First-principles data

cyclo[CH$_{2}$CH$_{2}$CH$_{2}$CH$_{2}$CH$_{2}$]* + * → cyclo[CH$_{2}$CH$_{2}$CH$_{2}$CH$_{2}$CH]* + H* over Ni(111) by rev-vdW-DF2 (remark: this method missed its lab check) -> reaction barrier measured from the adsorbed reactant 0.72 eV, transition-state energy relative to the gas-phase reactant 0.20 eV
decomposition of surface-bound MoO(OH)Cl$_{2}$ to surface-bound MoO$_{2}$Cl$_{2}$ and hydrogen adatom on Mo(111) by RPBE//rev-vdW-DF2 -> reaction barrier measured from the adsorbed reactant 0.93 eV
decomposition of chemisorbed or physisorbed NH$_{2}$ to surface-bound NH and H on Co/Si-terminated CoSi$_{2}$(110) by RPBE//rev-vdW-DF2 -> reaction barrier measured from the adsorbed reactant 1.22 eV
scission of surface-bound SiH$_{2}$OH into surface-bound SiH$_{2}$ and OH on Ru(0001) by r2SCAN+rVV10//rev-vdW-DF2 (remark: the same calculation in rev-vdW-DF2 missed its lab check; a bond is so stretched that an adsorbate may be little more than its pieces; the barrier may be far too high, as the path may not begin at the reactant's lowest pose) -> reaction barrier measured from the adsorbed reactant 1.17 eV
Al(N(CH$_{3}$)$_{2}$)Cl* → Al(N(CH$_{3}$)$_{2}$)* + Cl* on the Al/Co-terminated CoAl(110) surface by rev-vdW-DF2 (remark: this method missed its lab check) -> reaction barrier measured from the adsorbed reactant 0.48 eV
reaction Ru(Me-amd)* → Ru* + Me-amd* on Al-terminated RuAl(100), Me-amd: N,N'-dimethylacetamidinate by optB88-vdW//rev-vdW-DF2 (remark: the same calculation in rev-vdW-DF2 missed its lab check) -> reaction barrier measured from the adsorbed reactant 0.48 eV
reaction Ti(CH3)(Cp)* → Ti(CH3)* + (Cp)* on Al-terminated Al3Ti(110) by r2SCAN+rVV10//rev-vdW-DF2 (remark: the same calculation in rev-vdW-DF2 missed its lab check; the saddle has no imaginary mode on a rigid slab; a much lower path may exist; DFT didn't follow the whole path) -> reaction barrier measured from the adsorbed reactant 1.98 eV
cyclo[C(CH$_{2}$CH$_{3}$)(SiH$_{2}$)CHCHCHCH]* + * → cyclo[C(CH$_{2}$CH$_{3}$)(SiH)CHCHCHCH]* + H* on NiSi(111) (Ni/Si-terminated) by rev-vdW-DF2 (remark: this method missed its lab check; the surface itself rearranges; a lower path, on which other bonds change too, may exist; the barrier may be too low, as DFT didn't follow the whole path) -> reaction barrier measured from the adsorbed reactant 0.25 eV
the reaction SiBrCl* → SiBr* + Cl* on Si-terminated NbSi2(10-12) by r2SCAN+rVV10//rev-vdW-DF2 (remark: the same calculation in rev-vdW-DF2 missed its lab check) -> reaction barrier measured from the adsorbed reactant 0.30 eV
reaction Ni(CO)* → Ni* + CO* on Ni-terminated δ-Ni2Si(100) (axes b < a < c) by rev-vdW-DF2 (remark: this method missed its lab check) -> reaction barrier measured from the adsorbed reactant 0.47 eV
NH* dissociation to H* and N* on the Rh(211) surface by RPBE//rev-vdW-DF2 -> reaction barrier measured from the adsorbed reactant 1.09 eV
scission of surface-bound CH3CCN(CH3)CH3 into surface-bound N(CH3)2 and CH3CC on the Al/Ni termination of NiAl(110) by r2SCAN+rVV10//rev-vdW-DF2 (remark: the same calculation in rev-vdW-DF2 missed its lab check) -> reaction barrier measured from the adsorbed reactant 0.62 eV, transition-state energy relative to the gas-phase reactant -1.93 eV
decomposition of chemisorbed or physisorbed CHOH to surface-bound COH and H on Co/Si-terminated CoSi(100) by rev-vdW-DF2 (remark: this method missed its lab check) -> reaction barrier measured from the adsorbed reactant 0.73 eV
reaction SiH2SiH2* → 2 SiH2* on Si-terminated hexagonal MoSi2(10-11) by rev-vdW-DF2 (remark: this method missed its lab check; the saddle has no imaginary mode on a rigid slab) -> reaction barrier measured from the adsorbed reactant 0.50 eV
the reaction CH3CH(CH3)OH* → CH3CH(CH2)OH* + H* on Ir(111) precovered with 11.6 F per nm², 1.03 nm² cell by RPBE//rev-vdW-DF2 -> reaction barrier measured from the adsorbed reactant 0.69 eV, change in transition-state energy from the clean surface, with both energies relative to the gas -1.09 eV
Ti(NH$_{2}$)I$_{4}$* → Ti(HI)(NH)I$_{3}$* on N/Ti-terminated TiN(100) by r2SCAN+rVV10//rev-vdW-DF2 (remark: the same calculation in rev-vdW-DF2 missed its lab check; further bonds break past the saddle) -> reaction barrier measured from the adsorbed reactant 1.30 eV